Computed values

Formula, Case, Method, Remark, Result
pristine ruthenium (0001) substrate, "C atom (in CO; bonded to O, and to 3 Ru of the surface) of reacted tricarbonyl(1,3-cyclohexadiene)ruthenium (split into C8H8O2Ru (on Ru) and CO (on Ru)), coverage 0.99 × 10¹⁴ cm⁻²", RPBE ΔSCF on r2SCAN+rVV10 geometries, "its lab check passed, but had no case like this; other products may be lower", C 1s core-electron binding energy (CEBE) from EF on a scale anchored to one measured line 284.99 eV
a-Al2O3 (7.2 OH/nm²), "C atom (bonded to 3 H and Si; one of 3 alike) of intact adsorbed SiMe3F, coverage 0.90 × 10¹⁴ cm⁻²", PBEsol ΔSCF on r2SCAN+rVV10 geometries, "its lab check passed, but had no case like this; one small patch, and a learned potential made the glass; the surface is metastable, as it has a lower form", "C 1s core-level binding energy (CLBE, from the surface's pre-adsorption vacuum level, aligned to one measured peak) 289.92 eV"
"Mo(110), with half a layer of O in threefold hollows (2×1)", "C atom (in C2H5; bonded to 2 H and C, and to 2 Mo of the surface) of reacted ZnEt2 (split into C2H5Zn (on Mo) and C2H5 (on Mo)), coverage 0.89 per nm²", RPBE ΔSCF on r2SCAN+rVV10 geometries, "its lab check passed, but had no case like this; other products may be lower", C 1s core-electron binding energy (CEBE) from EF on a scale anchored to one measured line 283.55 eV
"hydroxylated α-cristobalite SiO2(101) (single silanols, 4.9 OH/nm²)", "C atom (in C13H17HfO4; bonded to H, 2 C and Hf; C-C 1.41 to 1.42 Å, C-Hf 2.53 Å; one of 4 alike) of the adsorbed product of the step O-Hf(MeCp)2(OMe)* + O3 → O-Hf(MeCp)(OMe)(MeCpO3)* (earlier: Hf(MeCp)2Me(OMe) binds at O-H and loses Me as CH4), coverage 0.61 × 10¹⁴ cm⁻²", PBEsol ΔSCF on r2SCAN+rVV10 geometries, "its lab check passed, but had no case like this; the product may have lower forms", "C 1s core-level binding energy (CLBE, from the surface's pre-adsorption vacuum level, aligned to one measured peak) 290.34 eV"
bare amorphous InGaZnO4 substrate, "C atom (bonded to 2 C and N) of intact adsorbed aniline, coverage 0.86 × 10¹⁴ cm⁻²", PBEsol ΔSCF on r2SCAN+rVV10 geometries, "its lab check passed, but had no case like this; one small patch, and a learned potential made the glass", "C 1s core-level binding energy (CLBE, from the surface's pre-adsorption vacuum level, aligned to one measured peak) 292.04 eV"
clean monoclinic HfO2(-111) surface, "C atom (bonded to 3 H and N; one of 4 alike) of intact adsorbed SiMe2(NMe2)2, coverage 0.76 × 10¹⁴ cm⁻²", PBEsol ΔSCF on r2SCAN+rVV10 geometries, "its lab check passed, but had no case like this; at best metastable, as a reacted form is lower", "C 1s core-level binding energy (CLBE, from the surface's pre-adsorption vacuum level, aligned to one measured peak) 291.01 eV"
pristine tungsten (110) substrate, "C atom (in C8H23HfN4; bonded to 2 H and N, and to 3 W of the surface) of reacted Hf(NMe2)4 (split into C8H23HfN4 (on W) and H (on W)), coverage 0.88 × 10¹⁴ cm⁻²", PBEsol ΔSCF on r2SCAN+rVV10 geometries, "its lab check passed, but had no case like this; other products may be lower", C 1s core-electron binding energy (CEBE) from EF on a scale anchored to one measured line 285.55 eV
clean Si(100)-p(2×2) with buckled dimers, "C atom (in C2H6N; bonded to 3 H and N; one of 2 alike) of reacted SiH(NMe2)3 (split into C4H13N2Si (on Si) and C2H6N (on Si)), coverage 0.85 × 10¹⁴ cm⁻²", r2SCAN ΔSCF on r2SCAN+rVV10 geometries, "its lab check passed, but had no case like this; other products may be lower", "C 1s core-level binding energy (CLBE, from the surface's pre-adsorption vacuum level, aligned to one measured peak) 290.70 eV"
clean (100)-oriented TiN surface, "C atom (in C3H5O2; bonded to 2 O and C) of reacted EtCOOH (split into C3H5O2 (on Ti) and H (on Ti)), coverage 0.86 × 10¹⁴ cm⁻²", r2SCAN ΔSCF on r2SCAN+rVV10 geometries, "its lab check passed, but had no case like this; other products may be lower", C 1s core-electron binding energy (CEBE) from EF on a scale anchored to one measured line 287.60 eV
bare RuAl(110), "C atom (bonded to 2 H, C and Al) of intact adsorbed AlEt3, coverage 1.00 per nm²", RPBE ΔSCF on r2SCAN+rVV10 geometries, "its lab check passed, but had no case like this", C 1s core-electron binding energy (CEBE) from EF on a scale anchored to one measured line 283.47 eV
pristine (0001) facet of β-phase Si3N4, "C atom (bonded to 3 H and N; 2.0 Å above the adsorbate-free surface's top heavy atom) of intact adsorbed SiMe3(NMe2), coverage 0.67 × 10¹⁴ cm⁻²", r2SCAN ΔSCF on r2SCAN+rVV10 geometries, "its lab check passed, but had no case like this; the surface is metastable, as it has a lower form; at best metastable, as a reacted form is lower", "C 1s core-level binding energy (CLBE, from the surface's pre-adsorption vacuum level, aligned to one measured peak) 291.41 eV"
Ir(111)-(2×2) with 0.25 ML of O in fcc sites, "C atom (bonded to 2 H, C and S) of intact adsorbed EtSH, coverage 0.98 × 10¹⁴ cm⁻²", PBEsol ΔSCF on r2SCAN+rVV10 geometries, "its lab check passed, but had no case like this", C 1s core-electron binding energy (CEBE) from EF on a scale anchored to one measured line 284.81 eV